## single Pd atom on freestanding monolayer h-BN with a tetravacancy (one N and its three nearest neighbours missing)
r²SCAN+rVV10 results
remark: this method missed its lab check
binding energy (at its deepest site, against the free atom, positive if bound): 6.30 eV
energy relative to bulk Pd (at its deepest site): -1.86 eV
energy relative to an adatom on the pristine sheet (at its deepest site): -5.01 eV

## Al(N(CH3)2)(C2H5)* → Al(C2H5)* + N(CH3)2* on Al3Sc(111) (mixed Al/Sc termination)
r²SCAN+rVV10//rev-vdW-DF2 results
remark: the same calculation in rev-vdW-DF2 missed its lab check; the saddle has no imaginary mode on a rigid slab
activation barrier from the adsorbed reactant: 0.75 eV

## gas-phase dissociation Hnacnac⁺ → CH3NC(CH3)CHC(CH3)NH⁺ (rearranged) + CH3, parent molecule: N,N'-dimethyl-2,4-pentanediimine (enamine)
ωB97M-V//ωB97X-D3(BJ) results
remark: not checked against measurements
dissociation energy at 0 K: 0.94 eV

## gaseous InBr3(py), name: tribromo(pyridine)indium
binary-encounter-Bethe (BEB) theory on Hartree-Fock orbitals with an ωB97M-V threshold results
remark: not checked against measurements
total electron-impact ionization cross section at 10 eV: 0.0566 Å²
total electron-impact ionization cross section at 12 eV: 1.49 Å²
total electron-impact ionization cross section at 15 eV: 5.40 Å²
total electron-impact ionization cross section at 20 eV: 11.3 Å²
total electron-impact ionization cross section at 30 eV: 19.2 Å²
total electron-impact ionization cross section at 50 eV: 25.5 Å²

## In-for-Li substitution at a (11-20)-plane 180° domain wall in the R3c phase of LiNbO3, on the Y wall with the defect in charge state +2 at (0.25, 0.25, 0.25) of the paraelectric parent's rhombohedral cell, one defect every 82 Å² of wall
LDA on r²SCAN+rVV10 geometries results
remark: not checked against measurements; uncorrected for its images' field, which can attract the wall
barrier for the wall to step through the defect (easier direction): 0.338 eV
barrier for the wall to step through the defect (harder direction): 0.347 eV
highest overall climb for the wall to pass the defect (easier direction): 0.445 eV
highest overall climb for the wall to pass the defect (harder direction): 0.456 eV

## bond scission of adsorbed BH2Cl that gives BH2* and Cl* on ruthenium (0001)
optB88-vdW//rev-vdW-DF2 results
remark: not checked against measurements
reaction energy (each species adsorbed separately): -0.44 eV

## reaction AlH2(dmap)* → AlH(dmap)* + H* on Al-terminated θ-CuAl2(001), dmap: 1-dimethylamino-2-propoxide
harmonic transition-state theory on rev-vdW-DF2 results
remark: this method missed its lab check on barriers
log10 of the forward rate constant in s⁻¹ (200 °C): 7.2
log10 of the forward rate constant in s⁻¹ (300 °C): 8.4
log10 of the forward rate constant in s⁻¹ (400 °C): 9.2
log10 of the backward rate constant in s⁻¹ (300 °C, per site at unit coverages): 10.3
log10 of the reaction probability per collision from the gas (300 °C): 0.0

## RuAl (ruthenium aluminide) (Pm-3m), F interstitial defect, most favorable position, F surrounded by 2 Al and 2 Ru atoms
r2SCAN results
Bader charge of F: -0.96 e
Bader volume of F: 8.6 Å³

## clean m-ZrO2(-111), surface Zr atom (bonded to 6 O, and to F and C of the adsorbate; 1.2 Å below the adsorbate-free surface's top heavy atom) beside reacted hexafluorobutadiene (split into C4F4 (on O and Zr) and 2 × F (on Zr)), adsorbate coverage of 0.75 per nm²
HSE06 ΔSCF on r²SCAN+rVV10 geometries results
remark: its lab check passed, but had no case like this; other products may be lower; less sure for a transition metal in a compound
core-level Zr 3d5/2 binding-energy shift (relative to the substrate's own line): 0.03 eV

## HfZrO4 (HZO) (P21), Zr-site W, alloy with an ordered atomic arrangement
G0W0 from r²SCAN + r²SCAN relaxation energies results
remark: spin-orbit coupling matters here, and is left out; less sure for a partly filled d or f shell; the host's gap may be too narrow; not converged with the cell's size; not checked against measurements
transition level above valence band (+2/+1): 3.06 eV

## polar Pca2₁ phase of Hf0.5Zr0.5O2 with 6.25 cat.% Sc and compensating vacancies on 1.56% of O sites, ε = -3% (biaxial), (001) film, Hf15Zr15Sc2O63 SQS supercell, uniform P reversal along the tetragonal-mediated path
r²SCAN+rVV10 results
remark: not checked against measurements
switching barrier: 48.5 meV per formula unit
energy of the reversed state relative to the start, with the dopants left in place: 7.2 meV per formula unit
spontaneous polarization (half the charge switched along c): 58.9 μC/cm²

## (0001)-oriented β-Si3N4 with 6.0 NH2 and 6.0 NH surface species per nm², band of the Si-N stretch of NH2 bonded to Si (mixed with the motion of the slab's own bonds; 3 modes per cell) at the reacting site before the step N-H* + Hf(NMe2)4 → N-Hf(NMe2)3* + HNMe2, in-plane cell area of 1.5 nm²
PBEsol results
remark: such values missed their lab check in r2SCAN+rVV10
harmonic wavenumber (intensity-weighted mean): 823 cm-1

## B1 Pd2 (Pnnm)
TASK results
remark: not checked against measurements
ballistic conductance per area (across the (001) plane): 0.444 ×10¹⁵ S/m²
ballistic conductance per area (across the (100) plane): 0.597 ×10¹⁵ S/m²
ballistic conductance per area (across the (010) plane): 0.859 ×10¹⁵ S/m²
ballistic conductance per area (across the (110) plane): 0.699 ×10¹⁵ S/m²
ballistic conductance per area (across the (101) plane): 0.531 ×10¹⁵ S/m²
ballistic conductance per area (across the (011) plane): 0.554 ×10¹⁵ S/m²

## gas-phase reaction Te(NEtMe)2 → Te(NHMe)(NEtMe) + C2H4
ωB97M-V//PBE0-D3(BJ) results
remark: not checked against measurements
reaction enthalpy at 298 K: 78.6 kJ/mol
Gibbs energy of reaction at 298 K and 1 bar: 26 kJ/mol
Gibbs energy of reaction at 500 K and 1 bar: -10 kJ/mol
Gibbs energy of reaction at 700 K and 1 bar: -46 kJ/mol

## oxidation of the Si-Si linkage in Si(SiH3)2(OH)-SiH3 (a molecular model of silicon) in aqueous media with H2O2 as the oxidant, 3 additional explicit water molecules, 1 M etchant, stepwise oxidation
r²SCAN-D4/SMD//B3LYP-D4 results
remark: this method missed its lab check; in ωB97M-V/SMD it lies below a neighboring minimum, so is no barrier from that side
Gibbs energy of the first transition state relative to the separated reactants (Si-O forms and H transfer, 25 °C): 63.3 kJ/mol

## gaseous NiCl2(PH3), name: dichloro(phosphine)nickel
ωB97X-D3(BJ) results
zero-point energy: 0.808 eV
lowest harmonic wavenumber: 24 cm-1
highest harmonic wavenumber: 2542 cm-1

## gaseous Sc(C5Me5)2(CH2SiMe3) (CH2SiMe3 has SMILES C[Si](C)(C)[CH2-]), from the crystal with space group P21/c, 4 formula units per primitive cell
rev-vdW-DF2 results
dipole moment: 2.98 D
mean Sc-C bond length: 2.488 Å

## monoclinic hafnium oxide (P21/c), Hf-site Co, charge 0, spin 5/2, about C1 symmetry, nucleus: Hf with 7 O at 2.04 to 2.24 Å, 3.78 Å from the atom with the most spin
r²SCAN on HSE06 geometries results
remark: a lower, rearranged state exists
net spin on the atom (in its Voronoi cell): 0.009 electrons

## a single Rh adatom on Rh(111) with Bi in a quarter of its top layer
transition-state theory on RPBE with PBEsol's prefactor results
remark: not checked against measurements; the added element's arrangement is assumed
rate per path of hopping in the easiest direction (25 °C): 1000 s⁻¹
rate per path of hopping in the easiest direction (100 °C): 64000 s⁻¹
rate per path of hopping in the easiest direction (250 °C): 7.1e+06 s⁻¹
rate per path of hopping in the easiest direction (400 °C): 9.7e+07 s⁻¹

## the aqueous cleavage of the Si-O bond of Si(OH)2-O in the ring Si(OH)2O(SiH2O)4 (a cluster model of SiO2) by HF with H3O⁺, 3 further explicit waters, etchant at 1 mol/L, its parts already together, associative path
LC-ωPBE-D3(BJ)/SMD//B3LYP-D4 results
remark: this method missed its lab check
Gibbs energy of the reactant complex relative to the separated reactants (25 °C): 23.2 kJ/mol
Gibbs energy of the first transition state relative to the separated reactants (Si-F forms and H transfer, 25 °C): 66.0 kJ/mol
Gibbs energy of the first intermediate relative to the separated reactants (adduct, 25 °C): 42.8 kJ/mol
Gibbs energy of the second transition state relative to the separated reactants (H transfer, 25 °C): 46.6 kJ/mol
Gibbs energy of the second intermediate relative to the separated reactants (adduct, 25 °C): 25.0 kJ/mol
Gibbs energy of the third transition state relative to the separated reactants (2 H transfers, 25 °C): 35.7 kJ/mol

## one Li atom on a free-standing trigonal-prismatic (1H) MoTe2 monolayer missing one Te atom from its upper face, transition state for permeation through the layer
r²SCAN+rVV10 results
deformation energy of the sheet: 1.21 eV

## gaseous Hf(NMe2)3(NEt2)
PBE0-D3(BJ) results
dipole moment: 0.28 D
HOMO energy: -5.66 eV
theoretical HOMO-LUMO gap: 5.39 eV
zero-point energy: 1002.5 kJ/mol
standard entropy at 298 K: 676 J/(mol K)
harmonic wavenumber of the strongest infrared band: 2961 cm-1

## 4H-SiC(0001), with one OH on each top Si atom, ordered monolayer of the silanetriol C12H28O3Si (O-H* + R-Si(OH)3 → O-Si(OH)2R* + H2O, R = dodecyl)
r²SCAN+rVV10 on rev-vdW-DF2 geometries results
remark: not checked against measurements; on the hexagonally stacked one of this polytype's two terraces; the silanes aren't cross-linked; a small difference, which magnifies errors
reaction energy per added molecule (on going from 3.49 to 4.07 per nm², negative if favourable): -1.8 eV
reaction energy per added molecule (on going from 4.07 to 4.88 per nm², negative if favourable): 2.0 eV

## gas-phase dissociation GeEtCl3⁻ → GeEtCl2 + Cl⁻
ωB97M-V//ωB97X-D3(BJ) results
remark: not checked against measurements
dissociation energy at 0 K: 1.68 eV